We ran DFT (r2SCAN) on Cd2 Ga1 Zr5 [I4/mcm, no. 140] and found that its cell volume per atom is 21.4 Å³ per atom.